Computed values

## [Zr(NH2O)(OH)(H2O)5]2+ in water, dodecahedral, singlet, ligand bound by 1 O on N and 1 amine N; ligand, in any protonation state: hydroxylamine
B3LYP-D4/C-PCM with 12 explicit outer waters results
mean bond length from Zr to the ligand's O on N: 2.081 Å
Zr–N(ligand amine) distance (mean): 2.254 angstrom
mean zirconium–oxygen distance for coordinated OH⁻: 2.038 angstrom
average Zr–O distance to the coordinated water molecules: 2.281 angstrom
number of hydrogen bonds donated to outer-sphere water molecules: 9
number of hydrogen bonds donated to the solute by outer-shell water molecules: 2